DFT results

Formula & Space group & System & Functional & Remark & Result \\
\hline
Sc$_{3}$Si$_{5}$ & P31m & neutral Si-on-Sc antisite, 24-atom cell & HSEsol & doubtful: the average over energy may be far from the value at the Fermi level itself, and can even change the other way & near-Fermi-level density of states (DOS, window half-width ≈ 0.4 eV) 0.288 states/eV per atom \\
W$_{2}$SSe$_{2}$Te & P3m1 & As substituting for Se (site 2 of 2), 1 in 8 & HSE06+D3(BJ) & - & calculated widest band gap in the vicinity of the Fermi level 0.817 eV; calculated ε(lowest unoccupied) − ε(highest occupied) 0.000 eV \\
Sc$_{6}$CuAuAl$_{4}$ & I4/mmm & - & r²SCAN-L & - & cell volume per atom 18.8 Å3/atom \\
FeN$_{2}$ & Pnnm & - & LDA & - & magnetic moment per atom 0.00 μB/atom \\
Ca$_{2}$Pd$_{4}$Ga$_{3}$Si & P$\bar{4}$m2 & - & optB88-vdW & - & near-Fermi-level density of states (DOS, window half-width ≈ 0.4 eV) 0.470 states/eV per atom \\
LaYBi$_{2}$(11$\bar{2}$0) slab & R$\bar{3}$m & 11.3 Å film & PET-OMat-S (machine-learned potential) & - & surface energy per unit area 0.87 J m-2 \\
NpCl$_{3}$(0001) slab & P6$_{3}$/m & 10.5 Å film & HSEsol & - & electron affinity χ 2.74 eV \\
Ir$_{2}$CoAl$_{4}$ & R$\bar{3}$m & - & HISS+SOC & - & near-Fermi-level density of states (DOS, window half-width ≈ 0.2 eV) 0.353 states/eV per atom \\
Hf$_{5}$MoSi$_{4}$ & P4/m & - & LDA & doubtful: it includes the strain energy of another functional's geometry & ΔH$_{f}$ -0.83 eV atom⁻¹ \\
Hf2ZrNbS8 & Pm & sheet, 2 layers & vdW-DF3-opt2 & - & near-Fermi-level density of states (DOS, window half-width ≈ 0.2 eV) 0.351 states/eV per atom \\
HfSeHBr & R3m & - & MACE-MPA-0+D3(BJ) (machine-learned potential) & - & ΔH$_{f}$ -1.29 eV atom⁻¹ \\
Ca3Mn2O7 & Cmc21 & F substituting for O (site 3 of 4), 1 in 28 & r²SCAN & not the ground state & substitution energy -1.34 eV \\
Ba$_{2}$HfFeO$_{6}$ & Fm$\bar{3}$m & neutral vacancy on the Ba sublattice, 30-atom cell & HSE & - & near-Fermi-level density of states (DOS, window half-width ≈ 0.4 eV) 0.087 states/eV per atom; spin polarization near E$_{F}$ 98.07 %; net spin magnetisation per cell 10 μ_B; maximum site-projected spin moment 3.515 μ_B \\
SrCaSn$_{2}$Te$_{4}$ & P2/m & - & PET-OMAD-S (machine-learned potential) & - & cell volume per atom 32.8 Å3/atom \\
Sc3IrRh2Sn3 & P-62m & - & GGA-PBEsol & - & cell volume per atom 18.6 Å3/atom \\
Hf$_{2}$ZrAl & P4/mmm & neutral Al-on-Zr antisite, 32-atom cell & optPBE-vdW & - & near-Fermi-level density of states (DOS, window half-width ≈ 0.4 eV) 0.837 states/eV per atom \\
A15 Nb$_{3}$Ga & - & - & r²SCAN & - & near-Fermi-level density of states (DOS, window half-width ≈ 0.4 eV) 1.204 states/eV per atom \\
Ta$_{2}$W(10$\bar{1}$1) slab & P$\bar{3}$m1 & 9.2 Å film & HISS & doubtful: it includes the strain energy of another functional's geometry & surface energy per unit area 3.79 J m-2 \\
Mg$_{2}$CdZn$_{2}$Se$_{5}$ & R3m & - & HSE & - & cell volume per atom 25.6 Å3/atom \\
V$_{7}$Co(100) slab & I4/mmm & 4.1 Å film & GGA-PBEsol & - & surface energy per unit area 2.84 J m-2 \\
Ti$_{4}$AuAsN$_{2}$ & P$\bar{6}$m2 & Ge substituting for As, 1 in 4 & HSE & - & near-Fermi-level density of states (DOS, window half-width ≈ 0.4 eV) 0.381 states/eV per atom \\
CuGaAl & P4/nmm & (100) surface, 10.2 Å film & r²SCAN+D3(BJ) & - & surface energy per unit area 1.50 J m-2 \\
Ti3TaGa2C2 & P3m1 & Si substituting for C (next to 6 Ti), 1 in 8 & r²SCAN & - & substitution energy 3.80 eV \\
ordered Hf$_{0.5}$Ti$_{0.5}$S$_{2}$(100) slab & P2$_{1}$ & 17.4 Å film & LDA & - & calculated electronic band gap 0.45 eV \\